Simulation summary

crystal & symmetry & system & functional & result \\
\hline
La$_{2}$PSe & R$\bar{3}$m & - & r²SCAN & density 5.71 g/cm³; energy above competing phases -12 meV/atom; cohesive energy 5.56 eV/atom; states at Fermi level 0.40 per eV per atom \\
La$_{5}$Mg$_{4}$NaO$_{24}$W$_{4}$ & Cm & - & r²SCAN with the gap of HSE06, with independent particles & highest principal long-wave refractive index 2.08; energy of the single oscillator that stands for its dispersion 8.7 eV \\
pyrite-type CdSe$_{2}$ & - & temperature: 600, bands: hse06, doping: 19 & r²SCAN's bands fitted to HSE06's (with spin-orbit coupling) & band gap of the bands used, in HSE06 with spin-orbit coupling, negative for an overlap 1.47 eV \\
AlSbO4 & Cmmm & - & r²SCAN & bulk modulus 226 GPa \\